Within r2SCAN, LaRh<sub>2</sub>Al<sub>3</sub> (Cmcm, orthorhombic) is found to have a shortest Rh–Al distance of 2.46 angstrom and a shortest La–Al distance of 3.17 angstrom.
Within r2SCAN, Y<sub>2</sub>ScAg (P4mm, tetragonal) is found to have a shortest Sc–Ag distance of 2.93 angstrom, a shortest Y–Ag distance of 3.19 angstrom and a shortest Y–Sc distance of 3.44 angstrom.
GdSb<sub>3</sub>O<sub>9</sub> (P2<sub>1</sub>/m, monoclinic) was studied in r2SCAN, where its shortest Sb–O distance equals 1.88 angstrom and its shortest Gd–O distance equals 2.35 angstrom.
Within r2SCAN+rVV10, Cs<sub>2</sub>GeCl<sub>4</sub> (I4/mmm, tetragonal) is found to have a shortest Ge–Cl distance of 2.61 angstrom and a shortest Cs–Cl distance of 3.43 angstrom.